Simulation summary

Crystal; Symmetry; Case; Method; Result
SnPd; Pnma, no. 62; (010) facet, 7.8 Å thick; PBEsol; surface formation energy 1.2 J/m²
TiIrSi2; -; (100) film, about 8 Å thick (on the ordered crystal's own axes), with Ru for the outermost Ir; PBE; DOS within ~0.2 eV of EF 0.594 states/eV per atom